Calculated properties

Q: What does r2SCAN meta-GGA give for tetragonal BaSrCa₂As₂O in I4mm, no. 107 (lattice fixed to that of BaSrCa₂Sb₂O) (remark: without LO-TO splitting)?
A: The maximum zone-center phonon frequency (no LO-TO splitting) is 310 cm^-1.

Q: What does PET-OMat-S (machine-learned potential) give for LiTlS in P3m1?
A: The ΔH_f is -0.8 eV/atom.

Task: estimate the MS-B86bl result for rhombohedral ThOsH₆ in R3̄m, no. 166 (+3% biaxial strain parallel to (101̄0)).
Answer: energy relative to the unstrained structure 8.855 meV atom⁻¹ and mean in-plane stress σ_∥ (positive = tensile) 5.524 GPa

Q: What does DFT-LDA give for Ba2Au in Fm-3m?
A: The average volume per atom is 38 Å3/atom.

Task: estimate the DFT (PBEsol) result for tetragonal ordered Mg₀.₂₅Zn₀.₇₅ZrRh in I4mm, no. 107 (-2.4% strain along [001], no Poisson relaxation).
Answer: average DOS within approximately ±0.4 eV of the Fermi level 0.587 states/eV per atom, energy relative to the unstrained structure 6.348 meV atom⁻¹ and σ_uniaxial (tensile > 0) -5.375 GPa

Q: What does r2SCAN meta-GGA give for orthorhombic iron platinum in Fddd, no. 70?
A: The unit-cell edge length a is 5.333 Å, the length of lattice vector b is 5.335 Å, the c is 7.857 Å, the ρ is 14.91 g/cc, the avg. NN distance r_NN is 2.666 Å and the average nearest-neighbor distance around Pt (CN = 12) is 2.704 Å.
In experiments on FePt (P4/mmm), the density is 15.5 g/cm³ (equiatomic permanent-magnet alloy).

Task: estimate the r2SCAN+rVV10 result for ZnVF6 in P312.
Answer: average volume per atom 11 Å3/atom

Q: What does DD-r2SCANH give for tetragonal MgAl₂Se₄ in I4̄2m, no. 121 (-1.5% biaxial strain parallel to (001))?
A: The calculated E_gap is 3.8 eV.